Computed values

r2SCAN gives PrCuS2 (praseodymium copper sulfide) (No. 14) a stiffness matrix element C46 of -5.1 GPa.
HSE06 predicts that Ca2ZnIrO6 (calcium zinc iridium oxide) (No. 12) has a calculated minimum direct band gap of 1.94 eV.